wurtzite ZnO, Se at the O position (SeO) by DFT-HSE06 → d<sub>min</sub>(Se–O), q = +2 1.88 angstrom, Δr(Se) from the lattice site, q = +2 0.48 angstrom, d<sub>min</sub>(Se–Zn), q = 0 2.31 angstrom, Δr(Se) from the lattice site, q = 0 0.08 angstrom
hexagonal La<sub>2</sub>O<sub>3</sub> in P-3m1, trigonal, Se at the O position (SeO), 1a site, nearest neighbours 6 La + 6 O, d<sub>avg</sub> = 2.94 Å by DFT-r2SCAN (remark: this charge state isn't settled) → d<sub>min</sub>(Se–O), q = +6 1.72 angstrom, Δr(Se) from the lattice site, q = +6 0.15 angstrom, d<sub>min</sub>(Se–O), q = +2 1.87 angstrom, Δr(Se) from the lattice site, q = +2 0.03 angstrom